Simulation summary

alpha-AlF<sub>3</sub> (01-12), 6-fold coordinated site, reaction Al* + 3 F* + 2 Sn(acac)2(g) → Al vacancy + AlF(acac)2(g) + 2 SnF(acac)(g) at a top Al atom (originally bonded to 6 F), in-plane supercell area: 1.92 nm2 by rev-vdW-DF2//r2SCAN+rVV10 (remark: r2SCAN+rVV10 missed its lab check on which materials etch) => energy change of the overall reaction per etched atom 3.42 eV
regular Si-O bond near the interface of nitrided SiO2 on Si0.75Ge0.25(110) strained to Si, 0.0 Å into the amorphous SiO2 from interface 1, total charge 0, reaction: among the atoms of Si-O + H2, a step that breaks H-H and forms Si-H and O-H by r2SCAN (remark: one path at one site in one model; not checked against measurements) => energy of the final state relative to the initial state 1.25 eV